Calculated properties

* amorphous InGaZnO_x (In/Ga/Zn molar ratio 1/1/4), Zn atom (bonded to 4 O at 1.95 to 1.99 Å) (the lower in coupling of 2 such), no defects, quench #1: LAK on r2SCAN geometries (remark: such values missed their lab check; a learned potential made the glass; the sign means little, as η is near 1) zinc-67 quadrupolar coupling C_Q -5.2 MHz
* low-density amorphous InGaZnO4 (5.53 g/cm³), In atom (neighbours O at 2.07, 2.14, 2.17 and 2.30 Å; H at 1.82 Å; nearest metal Ga at 2.96 Å; 1.82 Å from the defect) at an O vacancy holding one H (charge +1; as H on metal; the missing O was bonded to 2 In and 1 Ga; nearest metals In at 2.1 Å, In at 2.2 Å, Ga at 2.9 Å, Zn at 3.8 Å and Zn at 4.1 Å): DFT-r2SCAN (remark: such values missed their lab check, which had only other elements; a learned potential made the glass) nuclear quadrupole interaction constant C_Q(¹¹⁵In) 292 MHz, quadrupolar asymmetry 0.09